Formula, Space group, Case, Theory, Result
Te₂As₂Se, "R3̄m, #166", "two-dimensional (2D) nanosheet, 1 monolayer", HSE06+D3, avg. NN distance rNN 2.779 angstrom; thickness d from the bottommost to the topmost atom 6.548 angstrom; a 3.916 angstrom
C15 NbCo₂, "Fd3̄m, #227", -, r2SCAN meta-GGA, DOS near EF (about ±0.4 eV) 1.426 states/eV per atom
Ca₂HfO₄ (100), "Pbam, #55", d_slab = 14.2 Å, DFT-LDA, conduction band minimum below the vacuum level 3.50 eV
Mg₂Cd₂HgS₅, "Cm, #8", -, r2SCAN meta-GGA, conduction-band effective mass 0.21 mₑ